DFT results

Ca2InVO6 (P21/c, No. 14) by r2SCAN shifted to the HSE06 gap -> static refractive index n(0) 2.29, high-frequency dielectric constant ε∞ 5.25, RI at 589 nm 2.44, birefringence in the long-wavelength limit 0.030, optical birefringence at 589 nm 0.043, Vd 10